Calculated properties

crystal & case & functional & remark & log10 of the site-normalized net reaction rate in s⁻¹ at 150 °C, with competing channels neglected & log10 of the site-normalized net reaction rate in s⁻¹ at 250 °C, with competing channels neglected & log10 of the site-normalized net reaction rate in s⁻¹ at 350 °C, with competing channels neglected \\
\hline
a-SiO2 (4.1 OH/nm²) & reaction O-H* + HfCl4 → O-HfCl3* + HCl at a full inhibitor layer of acetic acid (bound by AcOH + OH* → C2H3O2* + H2O; 3.4 per nm²), 1.45 nm² surface unit cell, gas-phase pressure of 10 Pa & transition-state theory on ωB97M-V//r²SCAN+rVV10 & not checked against measurements; one patch of a glass that a learned potential made; the slab has a lower form; with estimated vibrations & -1.1 & 1.4 & 1.4 \\